Within r2SCAN+rVV10, polar orthorhombic (Pca21) ZrO2 with Lu on 6.25% of the cation sites and compensating vacancies on 1.56% of the O sites (clamped to the polar phase's (111) plane at +2% biaxial strain, in its own lowest orientation, one quasi-random Zr30Lu2O63 cell) is found to have a CN_eff(Lu) of 6.3, an average first-shell bond length of Lu of 2.232 angstrom, a CN_eff(Zr) of 6.5, an average first-shell bond length of Zr of 2.151 angstrom, a CN_eff(O) of 3.3 and an average first-shell bond length of O of 2.155 angstrom.